DFT results

monoclinic W3S5Se in Cm / HSE06@PBE / calculated band gap Eg 1.5 eV
AlGa5Se5S, sheet / PBEsol (remark: doubtful) / electron affinity χ 3.6 eV